First-principles data

According to DFT (r2SCAN), AgBiZrS₄ [Imma, #74] has an electric field gradient (EFG) Vzz at zirconium nuclei of -3.93 ×10²¹ V/m², a η of the EFG at Zr of 0.20, an abs(CQ) for Zr of 16.7 MHz and a highest Zr NQR frequency of 4.98 MHz. At the DFT (r2SCAN) level, Mg₃Ni₄As₄ [Immm, #71] shows an electric field gradient (EFG) Vzz at nickel nuclei of 3.59 ×10²¹ V/m², a η of the EFG at Ni of 0.59, an abs(CQ) for Ni of 14.1 MHz and a highest Ni NQR frequency of 7.44 MHz.